First-principles data

AlBiSe (space group P21/m) was studied in HSE06+D3(BJ) (remark: without LO-TO splitting), where its top optical phonon equals 406 cm-1.